Simulation summary

- a free-standing (101) film of 6 cation layers cut from rutile (P42/mnm) GeO2, 2×1 cell, with 6 H2O taken up on each face per 46 Å² cell: r2SCAN on r2SCAN+rVV10 geometries (remark: not checked against measurements; some molecules are loosely bound and turn easily; sensitive to the arrangement of H) magnitude of the difference between its faces' vacuum levels 0.00 eV
- a free-standing (111) film of 5 cation layers cut from cubic (fluorite, Fm-3m) CeO2, with 3 × (O replaced by NH) on each face per 51 Å² cell: r2SCAN+rVV10 (remark: not checked against measurements; sensitive to the arrangement of H) magnitude of the difference between its faces' vacuum levels 0.00 eV, change in ionisation energy from the bare film (from the bulk band edge, mean of both faces) -0.89 eV
- free-standing (011) slab of monoclinic (P21/c) Hf0.5Zr0.5O2 with 8 cation layers, Hf/Zr in alternate layers, double-sided adsorption, 3 HF per side, cell area 38 Å²: r2SCAN on r2SCAN+rVV10 geometries (remark: not checked against measurements; sensitive to the arrangement of H) magnitude of the difference between its faces' vacuum levels 0.06 eV
- unsupported (111) nanosheet comprising 5 cationic layers of c-HfO2 (Fm-3m), 44 Å² surface cell, 4 H2O added to each of the top and bottom faces: LDA on r2SCAN+rVV10 geometries (remark: not checked against measurements; the film left that phase as it relaxed, and what it became depends on the search; sensitive to the arrangement of H) magnitude of the difference between its faces' vacuum levels 0.00 eV